formula  space group  method  energy of formation [eV per atom]
tetragonal SrPt2Sb2  P4/nmm  r2SCAN  -0.85